Formula & System & Theory & Remark & Result \\
\hline
Y-doped antipolar o-ZrO2 (Pbca), Y on 6.25% of cation sites, 1.56% compensating and 1.56% uncompensated V_O as fractions of O sites & unstressed, disorder represented by a single Zr30Y2O62 quasirandom cell & r2SCAN+rVV10 & - & V per cation 33.91 Å³ \\
single Au adatom on suspended graphene with one C vacancy, biaxially stretched by 2% & - & rev-vdW-DF2 on r2SCAN+rVV10 geometries & the same calculation in r2SCAN+rVV10 missed its lab check & Eb at the lowest-energy site, relative to the free atom (positive = bound) 3.12 eV; transition-state energy relative to the isolated atom, for passage through the sheet -1.04 eV; energy of the lowest-energy site referenced to the adatom on the pristine sheet -2.72 eV; ΔETS for passing through the sheet (ref. adatom on pristine sheet) -0.64 eV \\
W interstitial in a-W39Si23N38 & seeded in the largest open-volume sites and relaxed, site-averaged & DFT (r2SCAN) & this method missed its lab check; a learned potential made the glass; the glass settled further at some sites; other atoms move most in some hops; single hops understate the barrier to diffusion & single-hop diffusion barrier, easiest hop 2.17 eV; formation energy of the saddle-point configuration of the lowest-barrier hop, with μ_W = E(bulk W) 2.66 eV \\
gas-phase reaction [B(NHtBu)3]2 → 2 B(NHtBu)3 & - & PBE0-D3(BJ) & not checked against measurements; a species has a lower, rearranged form; the dimer is a loose pair & ΔH_diss(298 K) 30.4 kJ/mol; reaction entropy ΔSr (298 K, 1 bar) 202 J/(mol K) \\
Zr substituting for Al at the Σ5 (310)[001] symmetric tilt grain boundary in CsCl-type NiAl & one solute atom per 0.78 nm² & RPBE & not checked against measurements & Rice-Wang change in work of separation per solute atom, solute left in its as-cleaved position (negative if embrittling) 0.26 eV \\
(2,4-dimethylpentadienyl)(ethylcyclopentadienyl)ruthenium adsorbed on bare Cu(111) & coverage 0.67 × 10¹⁴ cm⁻², molecular state & r2SCAN+rVV10 & this method missed its lab check & adsorption energy E_ads (negative = exothermic) -1.16 eV \\
gaseous Cu(acac) & name: (acetylacetonato)copper & PBE0-D3(BJ)//ωB97X-D3(BJ) & not checked against measurements; the double hybrid and the other functionals disagree & vertical ionization energy 7.84 eV; AIE 7.48 eV \\
gas-phase dissociative ionization e⁻ + Zr(OEt)3 → Zr(OEt)2 + OEt⁺ (rearranged) + 2 e⁻ & - & ωB97M-V//ωB97X-D3(BJ) & not checked against measurements; a ground state's spin is unsure; spin-contaminated & thermochemical threshold at 0 K 11.36 eV \\
clean (0001) facet of Ru & bis(2,4-dimethylpentadienyl)ruthenium adsorbed on a full inhibitor layer of acetic acid (bound by AcOH → C2H3O2* + ½ H2; 7.6 per nm²), surface cell area 1.57 nm² & rev-vdW-DF2//r2SCAN+rVV10 & not checked against measurements & E_ads of the molecule (negative = bound) -0.44 eV \\
Ni3P-type Ta3Ge & DFT-r2SCAN optimised crystal structure & DFT (r2SCAN) & - & average carrier speed at the Fermi level 1.93 ×10⁵ m/s \\
SiMe3Cl adsorbed on bare rutile SnO2(110) & coverage 0.78 per nm², intact & r2SCAN+rVV10 & not checked against measurements; depends on the slab's thickness; at best metastable, as a reacted form is lower in r2SCAN+rVV10 & adsorption energy E_ads (negative = exothermic) -1.30 eV \\
wurtzite Al0.67Sc0.33N:Ge with 6.25% cation-site substitution and 2.08% of cation sites vacant for charge compensation & unstressed, disorder represented by a single Al28Sc16Ge3N48 quasirandom cell & hybrid DFT (HSE06) & - & open-circuit longitudinal sound velocity along the c axis 8.50 km s⁻¹ \\
InGaZnO4 (amorphous, low density, 4.75 g/cm³) & O atom (bonded to 2 In and 1 Ga; 3.47 Å from the defect) at an O vacancy holding one H (charge -1; as H on metal; the missing O was bonded to 3 In; nearest metals In at 1.6 Å, In at 1.9 Å, In at 2.1 Å, Zn at 3.0 Å and Zn at 3.3 Å) & LAK on r2SCAN geometries & such values missed their lab check; a learned potential made the glass; it may ionize in a larger cell; metals trap two of the electrons, and in HSE06 such forms are almost never as stable as charge +1 & ¹⁷O NMR quadrupolar coupling parameter C_Q 4.88 MHz \\
the gas-phase dissociative electron attachment e⁻ + SbOBr3 → SbBr3 + O⁻ & - & ωB97M-V//ωB97X-D3(BJ) & not checked against measurements & thermochemical threshold at 0 K 0.80 eV \\
a (110) superlattice of rutile TiO2 and GeO2 & 2 and 1 cation planes in turn, stress-free & DFT (PBEsol) & not checked against measurements & relative energy vs. 0.667 rutile TiO2 + 0.333 rutile GeO2 19.0 meV per formula unit \\
gaseous YCl3(AsH3) & name: (arsine)trichloroyttrium & PBE0-D3(BJ)//ωB97X-D3(BJ) & not checked against measurements & vertical ionization energy 10.45 eV; AIE 9.44 eV; EA_v 0.52 eV; EA_ad 1.08 eV; anion vertical detachment energy 1.49 eV \\